Calculated properties

vdW-DF2 gives Co3Ga2Ge [Cmmm] a density of states within about 0.2 eV of the Fermi energy of 0.556 states/eV per atom, a spin polarization around the Fermi energy of 31.55 % and a highest spin moment of any atom of 0.585 μ_B.
LDA gives Os3As2 [P-3m1] a density of states within about 0.2 eV of the Fermi energy of 0.700 states/eV per atom.